DFT results

MnNaSb (P4/nmm) by r2SCAN shifted to the HSE06 gap → refractive index at long wavelengths 3.01, electronic permittivity 9.08, refractive index at 589 nm 3.74, birefringence at long wavelengths 0.221, birefringence at 589 nm 0.197, onset of direct absorption at 1 per μm 1.72 eV
szomolnokite (FeSO4·H2O) (C2/c) by HSE06 → sizes of the largest moments within atomic spheres (Fe) 3.48 μB
Mn2Se3 (C2/m) by r2SCAN → elastic constant (C44) 24.0 GPa, elastic constant (C55) 27.3 GPa, elastic constant (C66) 31.7 GPa, elastic constant (C15) -2.0 GPa, elastic constant (C25) 6.8 GPa, elastic constant (C35) 0.4 GPa
Ba<sub>4</sub>AsI<sub>2</sub>Cl (P2/m) by r2SCAN+rVV10 → resistivity times mean free path along worst axis 36.4 ×10⁻¹⁶ Ω m²
RbLiNp2S4 (Cmcm) by r2SCAN shifted to the HSE06 gap → calculated onset above band gap 0.09 eV, onset of direct absorption at 10 per μm 2.21 eV, direct absorption at 589 nm 6.2 per μm, efficiency of an ideal solar cell 0.5 μm thick by direct absorption 29.4 %
Be<sub>2</sub>As<sub>2</sub>O<sub>7</sub> (C2/c) by r2SCAN + spin-orbit coupling → r2SCAN gap with the coupling 4.58 eV
gold(II) sulfate (Pbca) by r2SCAN+rVV10 → electron effective mass 20.00 m_e
Al<sub>9</sub>CrO<sub>18</sub>B<sub>2</sub> (P1) by r2SCAN+U → electron effective mass 20.00 m_e
Hf2Pt3Zn (P4mm) by r2SCAN → absorption of a small sphere in water (400 to 700 nm) 9.2 μm²/μm³, absorption of a small sphere in water (700 to 1350 nm) 6.3 μm²/μm³
ZnTl<sub>2</sub>GeTe<sub>4</sub> (I-42m) by r2SCAN+rVV10 → energy above hull 0.0 meV/atom, cohesive energy 2.88 eV/atom, density 7.21 g/cm³, formation energy with spin-orbit coupling -0.288 eV/atom
PtCuLa<sub>2</sub>O<sub>6</sub> (C2/m) by r2SCAN → shear modulus 35.4 GPa, Young's modulus 98.7 GPa, Poisson ratio 0.39, density 8.33 g/cm³, hydrostatic bulk modulus 141 GPa, universal anisotropy index 3.2
SnZn<sub>2</sub>Pd<sub>4</sub>Ti (P4/mmm) by r2SCAN (remark: metallic, and in good metals electrons carry most of the heat) → bulk over shear modulus 5.66, longitudinal sound speed 4.41 km/s, transverse sound speed 1.67 km/s, mean sound speed 1.89 km/s, Debye temperature 227 K, minimum lattice thermal conductivity 0.70 W/(m K)
Sn<sub>2</sub>AuPd<sub>9</sub> (P4/mmm) by r2SCAN → interband ε2 (0.5 eV) 95, interband ε2 (0.75 eV) 49, interband ε2 (1 eV) 38, interband ε2 (1.25 eV) 39, interband ε2 (1.5 eV) 31, interband ε2 (2 eV) 21
Ni<sub>9</sub>SbAs<sub>2</sub> (P4/mmm) by r2SCAN → plasma frequency 3.95 eV, rms Fermi velocity 2.95 ×10⁵ m/s, resistivity times mean free path 11.5 ×10⁻¹⁶ Ω m², lowest plasma frequency 3.56 eV, highest plasma frequency 4.13 eV, resistivity times mean free path along best axis 10.3 ×10⁻¹⁶ Ω m²
K<sub>2</sub>YCO<sub>7</sub>P (P2<sub>1</sub>/m) by r2SCAN → hole mass (at 19° from c) 43 m_e
RhZr<sub>3</sub>Hf<sub>3</sub>Sb<sub>2</sub> (P-62m) by r2SCAN → elastic constant (C11) 223 GPa, elastic constant (C12) 92.1 GPa, elastic constant (C13) 84.6 GPa, elastic constant (C33) 195 GPa, elastic constant (C44) 87.5 GPa